Si(100)-(2×1):Br (one Br on each dimer atom) with 1.7 Br per nm² replaced by F, removal of one surface atom as SiF(g), cell area 1.18 nm² by r²SCAN+rVV10 (remark: not checked against measurements; an upper bound) -> minimum removal energy over the sites sampled, any ligands coming from the surface 6.20 eV
I-covered 4H-SiC(11-20) (bare starting surface, 3.7 I nm⁻²), removal of one surface atom as SiI(g), cell area 1.07 nm² by RPBE//r²SCAN+rVV10 (remark: not checked against measurements; an upper bound) -> minimum removal energy over the sites sampled, any ligands coming from the surface 6.90 eV
diamond(111), with one H on each top C atom, after replacing 4.6 H per nm² by F, removal of one surface atom as CF(g), cell area 0.88 nm² by HSE06//r²SCAN+rVV10 (remark: not checked against measurements; an upper bound) -> minimum removal energy over the sites sampled, any ligands coming from the surface 10.07 eV